DFT results

the gas-phase dissociative ionization e⁻ + GeMe(OH) → GeMe + OH⁺ + 2 e⁻
functional: B2GP-PLYP-D3(BJ)//ωB97X-D3(BJ)
remark: not checked against measurements
thermochemical threshold energy at 0 K: 17.33 eV

gas-phase reaction Ir(EtCp)(cod) + H2O → Ir(OH)(cod) + EtCpH, cod: 1,5-cyclooctadiene
functional: transition-state theory on CCSD(T)//PBE0-D3(BJ)
remark: not checked against measurements; the saddle lies below the separated products; the barrier from the reactants' complex may be much higher
log10 of the rate per molecule in s⁻¹ under 100 Pa of the co-reactant (200 °C): -14.4
log10 of the rate per molecule in s⁻¹ under 100 Pa of the co-reactant (300 °C): -10.2
log10 of the rate per molecule in s⁻¹ under 100 Pa of the co-reactant (400 °C): -8.1

C interstitial inside the layer of free-standing monolayer 2H-WS₂
functional: r²SCAN+rVV10
remark: the same atoms are lower as another defect; a charge between them is left out, and may be lower; an unsure charge correction; such values missed their lab check
transition level above valence band (0/-2): 2.59 eV
transition level below conduction band (0/-2): -0.62 eV
transition level relative to the vacuum level (0/-2): -3.36 eV

zinc-blende InP in F-43m, H on P's site, charge +2, H relaxed off the site, no free-carrier scattering
functional: r²SCAN + T-matrix and Boltzmann transport
remark: this method missed its lab check on dopants that give free carriers; the defect's scattering is probably a little low
lattice thermal conductivity at 300 K (1e17 defects/cm³): 62.4 W/(m K)
lattice thermal conductivity at 300 K (1e18 defects/cm³): 53.1 W/(m K)
lattice thermal conductivity at 300 K (1e19 defects/cm³): 33.2 W/(m K)
lattice thermal conductivity at 300 K (1e20 defects/cm³): 15.2 W/(m K)
lattice thermal conductivity at 300 K (1e21 defects/cm³): 5.67 W/(m K)

AlF₃ in amorphous form, top Al atom (originally bonded to 5 F) carrying 2 hfac (the surface has 2 F fewer), 1.39 nm² surface cell
functional: r²SCAN+rVV10
remark: crowded by its periodic images; one site of one small amorphous model
Bader charge of the Al atom: 2.65 e
total Bader charge of the ligands: -1.74 e
outward displacement of the Al atom: 0.34 Å
length of the Al atom's shortest bond to the surface: 1.81 Å
number of the Al atom's remaining bonds to the surface: 3

β-Ga₂O₃, Cr replacing Ga, charge +2, spin 1/2, on the Ga site with 4 O at a mean 1.84 Å, about Cs symmetry, nucleus: Ga with 6 O at 1.91 to 2.13 Å, 3.44 Å from the atom with the most spin, mean of 2 alike
functional: PBEsol on HSE06 geometries
remark: the isotropic part lacks core polarization
isotropic ⁶⁹Ga hyperfine coupling a: 57.1 MHz
axial ⁶⁹Ga hyperfine coupling b (A∥ = a + 2b): 2.62 MHz

reaction of adsorbed Al(CH₃)₂ with adsorbed MoOF₄ to form adsorbed Al(CH₃)₂F and MoOF₃ on Mo(110)
functional: r²SCAN+rVV10//rev-vdW-DF2
remark: the same calculation in rev-vdW-DF2 missed its lab check; only an estimate, as no saddle converged
activation barrier from the separately adsorbed reactants: 0.09 eV

argon–cobalt neutral-atom pair in isolation, lowest-energy electronic solution found, head-on encounter, energy as ECM
functional: scalar-relativistic ωB97M-V
remark: not checked against measurements
distance of closest approach (at 1000 eV): 0.4888 Å
distance of closest approach (at 3000 eV): 0.327 Å

amorphous phase of In-Ga-Zn-O with 5:1:6 cation stoichiometry, O atom (neighbours Ga at 1.85 Å (which has 4 O), Zn at 2.03 Å (4 O), In at 2.12 Å (5 O); 3.22 Å from the defect) at an O vacancy (charge 0; the missing O was bonded to 3 In; nearest metals In at 1.3 Å, In at 2.2 Å, In at 3.0 Å, Zn at 3.3 Å and In at 3.3 Å)
functional: LAK with a full core hole on r²SCAN geometries
remark: such values missed their lab check; a learned potential made the glass; includes a lasting rearrangement of the glass
shift of the onset of the O K-edge absorption (relative to the same atom without the defect): -0.46 eV
shift of the centroid of the O K-edge absorption (relative to the same atom without the defect): 0.22 eV

Ni(Me-amd) adsorbed on Al/Ni-terminated NiAl(110) precovered with 12.8 Al per nm², 0.94 nm² cell, Me-amd: N,N'-dimethylacetamidinate
functional: rev-vdW-DF2
net Bader charge on the adsorbate: -1.67 e
work function change on adsorption: -1.06 eV
highest harmonic wavenumber of the adsorbate: 3068 cm-1

bare W(110), surface W atom (bonded to 10 W, and to 3 C of the adsorbate; level with the adsorbate-free surface's top heavy atom) beside intact adsorbed PhSH, coverage 0.88 per nm²
functional: r²SCAN+rVV10
remark: at best metastable, as a reacted form is lower
shortest bond length W-W: 2.68 Å
longest bond length W-W: 3.15 Å
shortest bond length W-C (to the adsorbate): 2.20 Å
longest bond length W-C (to the adsorbate): 2.43 Å

amorphous phase of In-Ga-Zn-O with 3:2:1 cation stoichiometry, O atom (bonded to 1 In, 2 Ga and 1 Zn; to 1 In and 2 Ga without the defect; 2.98 Å from the defect) at an O vacancy holding one H (charge +1; as H on metal; the missing O was bonded to 2 In and 1 Zn; nearest metals In at 1.9 Å, Zn at 2.3 Å, In at 2.6 Å, Ga at 2.9 Å and Ga at 3.3 Å)
functional: r²SCAN
remark: not checked against measurements; a learned potential made the glass; includes a lasting rearrangement of the glass; without the cell's charged background, about 0.2 eV higher per unit of positive charge; with the core hole its sign may differ
initial-state O 1s binding-energy shift (relative to its element's mean in the defect-free film): 0.97 eV
initial-state O 1s binding-energy shift (relative to the same atom without the defect): 0.52 eV

PtCp adsorbed on Si-terminated PtSi(011) (axes b < a < c)
functional: RPBE//rev-vdW-DF2
remark: the same calculation in rev-vdW-DF2 missed its lab check
formation energy (against Pt(s), CH4(g) and H2(g)): 6.24 eV

amorphous Si₃N₄ with 4.3×10¹⁴ cm⁻² NH₂ and 4.3×10¹⁴ cm⁻² NH, reaction CHO2* + H2 → HCOOH + H* at a full inhibitor layer of HCOOH (bound by HCOOH + NH2* → CHO2* + NH3; 4.3 per nm²), 1.16 nm² supercell
functional: optB88-vdW//r²SCAN+rVV10
remark: r2SCAN+rVV10 missed its lab check on layers' densities and losses; its edge-sharing tetrahedra may be unusually reactive; one patch of a glass that a learned potential made; the slab has a lower form
activation barrier (from the adsorbed state): 2.04 eV
transition-state energy (relative to the separated reactants): 1.91 eV
reaction energy (from the separated reactants to the adsorbed products): 0.83 eV
reaction energy (from the separated reactants to the separated products): 1.04 eV
desorption energy of the gaseous product: 0.21 eV

RhAl in Pm-3m, #221, native Al interstitial
functional: LAK + defect scattering theory
remark: not checked against measurements; a host atom left its site as it relaxed
residual resistivity in the dilute limit: 27.2 μΩ cm per at.%

dissociative electron capture by gaseous Si₂H₆ to give SiH₃⁻ and SiH₃
functional: CCSD(T)//ωB97X-D3(BJ)
remark: not checked against measurements
thermochemical threshold energy at 0 K: 1.85 eV

polar orthorhombic (Pca21) HfO2 with Zr on 75% of the cation sites, with the dopants filling adjacent cation planes in turn, normal to the polar phase's a axis, stress-free, Zr24Hf8O64 cell
functional: r²SCAN+rVV10
volume per cation site: 33.69 Å³
mean polar displacement of the anions from their fluorite sites: 0.288 Å

polar orthorhombic HfO₂ in Pca2₁, #29, P interstitial defect
functional: DD-RSH-CAM
remark: a lower state may be missing; this method missed its lab check
highest stable charge: 5 e
lowest stable charge: -3 e

O migration along the Σ9 (114)[1-10] symmetrical tilt grain boundary in fcc Rh
functional: r²SCAN
remark: this method missed its lab check
energy of the substitutional O above the most stable state of O there: 0.80 eV
energy of the interstitial O above the most stable state of O there: 0.00 eV

gas-phase dissociative ionization e⁻ + RuMe(CO)2 → RuMe(CO) + CO⁺ + 2 e⁻
functional: ωB97M-V//ωB97X-D3(BJ)
remark: not checked against measurements
thermochemical threshold energy at 0 K: 15.76 eV

V_O + S near the interface of a-Al₂O₃ on a-InGaZnO₄, 0.2 Å from interface 1 on the amorphous InGaZnO₄ side
functional: HISS
remark: one site in one model; a lower structure may be missing; not checked against measurements
binding energy (positive if bound) relative to a free S atom (charge +2 before and after): 2.12 eV

amorphous In-Ga-Zn oxide (In:Ga:Zn = 5:1:3), O atom (bonded to 1 In, 1 Ga and 2 Zn; 2.67 Å from the defect) at interstitial H (charge -1; as a hydroxyl; nearest metals Ga at 2.4 Å, In at 2.4 Å, In at 2.7 Å, Ga at 2.9 Å and In at 2.9 Å)
functional: r²SCAN
remark: such values missed their lab check; a learned potential made the glass; the structure isn't a minimum in HSE06; metals trap two of the electrons, and in HSE06 such forms are almost never as stable as charge +1; includes a lasting rearrangement of the glass
quadrupole coupling C_Q of ¹⁷O: 3.11 MHz
field-gradient asymmetry η: 0.55

wurtzite AlN(0001) capacitor with short-circuited Ag(111) electrodes, 8-cation-layer monodomain film, abrupt interfaces, face-centered cubic silver strained to match, polarization pointing from the first layer to the last
functional: r²SCAN+rVV10
remark: not checked against measurements; the electrode is strained by up to 5.3%; an electrode reconstructed
out-of-plane polar cation-anion offset in cation plane 7: 0.57 Å
out-of-plane polar cation-anion offset in cation plane 8: 0.60 Å

ligand-transfer intermediate in the gas-phase reaction CrO₂Cl₂ + BH₃ → CrH(O)₂Cl + BH₂Cl, singlet, both breaking and forming bonds present
functional: PBE0-D3(BJ)//ωB97X-D3(BJ)
remark: not checked against measurements
enthalpy at 298 K relative to the separated reactants: -54.5 kJ/mol

reaction Ir(EtCp)(chd)* + O* → Ir(cyclo[CH2CHCHCHCHCH])(EtCp)* + OH* on Ir(211), chd: 1,3-cyclohexadiene
functional: optB88-vdW//rev-vdW-DF2
remark: this method puts whole depositions too far uphill
reaction energy (each species adsorbed separately): -0.96 eV

third transition state in the aqueous cleavage of the Si-N bond of Si(NH2)3-N(SiH3)2 (a cluster model of silicon nitride) by NH2OH (by its O), 3 further explicit waters, etchant at 1 mol/L, associative path; at this point: Si-O forms
functional: ωB97M-V/SMD//B3LYP-D4
Si-N Wiberg bond order (bond to the leaving group): 0.65
intrinsic atomic orbital charge on the central Si: 1.70 e
intrinsic atomic orbital charge on the leaving N: -1.33 e
Si-O Wiberg bond order (forming bond): 0.12

gas-phase reaction WF5 + SiH4 → WHF4 + SiH3F
functional: PBE0-D3(BJ)
remark: not checked against measurements
reaction enthalpy at 298 K: -22.0 kJ/mol
reaction entropy at 298 K and 1 bar: 8 J/(mol K)

gas-phase reaction Ge(SiCl3)Cl3 → GeCl3 + SiCl3
functional: ωB97M-V//PBE0-D3(BJ)
bond dissociation enthalpy at 298 K: 282.5 kJ/mol
Gibbs energy of reaction at 298 K and 1 bar: 226 kJ/mol
Gibbs energy of reaction at 500 K and 1 bar: 185 kJ/mol
Gibbs energy of reaction at 700 K and 1 bar: 144 kJ/mol

adsorbed layer of fluorine atoms on the Si termination of TiSi(210) (lattice constants a > c > b), surface cell area 0.97 nm²
functional: rev-vdW-DF2
remark: not checked against measurements; the surface itself rearranges
mean formation energy per adsorbate (16.4 per nm², against F2(g)): -3.74 eV

gaseous SbHMe, name: hydrido(methyl)antimony
functional: binary-encounter-Bethe (BEB) theory on Hartree-Fock orbitals with an ωB97M-V threshold
remark: not checked against measurements
peak total electron-impact ionization cross section: 8.47 Å²
electron energy at the peak of the ionization cross section: 57 eV

SiO2 on Si(110), O atom (bonded to 2 Si at 1.58 to 1.80 Å with an angle of 132°; 0.0 Å from the defect's centre; 5.8 Å into the amorphous SiO2 from the interface) at an O dangling bond (backed by one Si) (charge -1; 5.8 Å into the amorphous SiO2 from the interface) in a stack
functional: PBEsol ΔSCF on HSE06 geometries
remark: atoms' shifts narrowly missed their lab check; one small model of the interface; atoms move off their sites
core-level O 1s binding-energy shift (relative to the mean line inside the amorphous SiO2 without the defect): -2.38 eV
initial-state part of the O 1s shift (relative to the mean line inside the amorphous SiO2 without the defect): -2.19 eV
final-state (screening) part of the O 1s shift (relative to the mean line inside the amorphous SiO2 without the defect): -0.19 eV

reaction cyclo[C(CH2CH3)CH2CHCHCHCH]* → PhEt* + H* on Ru(0001), PhEt: ethylbenzene
functional: harmonic transition-state theory on r²SCAN+rVV10//rev-vdW-DF2
remark: the same calculation in rev-vdW-DF2 missed its lab check on barriers
log10 of the forward rate constant in s⁻¹ (200 °C): 9.3
log10 of the forward rate constant in s⁻¹ (300 °C): 10.1
log10 of the forward rate constant in s⁻¹ (400 °C): 10.7
log10 of the backward rate constant in s⁻¹ (300 °C, per site at unit coverages): 2.1